Calculated properties

Crystal & Symmetry & Theory & Electron effective mass m* [m_e] \\
\hline
FeVSe3 & P21 & r2SCAN+rVV10 & 6.30 \\
Ag$_{2}$TcBr$_{4}$F$_{2}$ & #2 & r2SCAN+rVV10 & 7.00 \\
Rb$_{3}$FeSe$_{4}$ & #5 & r2SCAN+rVV10 & 3.50 \\
BaBiF$_{6}$ & #132 & DFT (r2SCAN) & 26.00 \\
PdPt$_{2}$F$_{9}$ & #5 & DFT (r2SCAN) & 1.70 \\
RbTeF$_{6}$ & #166 & DFT (r2SCAN) & 5.80 \\
Ni(CO$_{3}$)(O$_{2}$) & #1 & r2SCAN+U+rVV10 & 21.00 \\
Fr$_{2}$CoCl$_{5}$ & #107 & r2SCAN+U+rVV10 & 3.80 \\
Sr$_{3}$Ru$_{2}$O$_{9}$ & #2 & DFT (r2SCAN) & 14.00 \\
KRuCl$_{4}$ & #2 & r2SCAN+rVV10 & 8.80 \\
CaVO$_{3}$ & #15 & r2SCAN+U & 0.73 \\
KCu$_{2}$(SO$_{4}$)$_{2}$(OH)$_{2}$ & #12 & DFT (r2SCAN) & 4.70 \\
CuPdCl$_{4}$ & #2 & r2SCAN+rVV10 & 12.00 \\
MnOF$_{2}$ & #14 & r2SCAN+U & 4.30 \\
Li3PbMnO6 & P1 & DFT (r2SCAN) & 11.00 \\
K$_{2}$Os(OH)$_{6}$ & #2 & DFT (r2SCAN) & 31.00 \\
Sc$_{6}$AtO$_{12}$ & #148 & DFT (r2SCAN) & 43.00 \\
Rb$_{2}$BiF$_{6}$ & #14 & DFT (r2SCAN) & 11.00 \\
monoclinic perovskite LaVO$_{3}$ & - & r2SCAN+U & 12.00 \\
Cs6Cl5 & C2/m & r2SCAN+rVV10 & 1.70 \\